Simulation summary

At the r²SCAN level, a (110) slab of CsCl-type FeSi (spin polarisation off) shows a surface energy of 1.9 J/m².
According to HSE, CsAuTe2Se [C2/c] has a theoretical least direct gap of 1.39 eV.
At the G₀W₀@r²SCAN (with r²SCAN's spin-orbit coupling added) level, herzenbergite (SSn) shows a theoretical least direct gap by G0W0 with spin-orbit coupling of 1.67 eV and a theoretical excess of the least direct gap over the band gap by G0W0 with spin-orbit coupling of 0.31 eV.
At the HSE level, AgAsCaO<sub>4</sub> [Cmcm] shows a theoretical least direct gap of 4.10 eV.